First-principles data

crystal & symmetry & case & method & result \\
\hline
TiRuBr$_6$ & P-31m & +0.5% biaxial strain in the (0001) plane & r2SCAN+rVV10 & lattice parameter a 6.505 Å; length of lattice vector c 5.979 Å; crystallographic density D$_x$ 4.763 g/cc; average nearest-neighbor distance 2.517 Å; minimum distance from Ru to its nearest neighbors 2.517 Å; distance from Ru to its farthest first-shell neighbor 2.517 Å \\
Zr$_3$W$_2$ & I4/mmm & -1.6% uniaxial strain along [001] & MACE-MPA-0 (machine-learned potential) & energy difference ΔE with respect to the unstrained lattice 1.534 meV atom⁻¹; uniaxial stress (tension positive) -1.469 GPa \\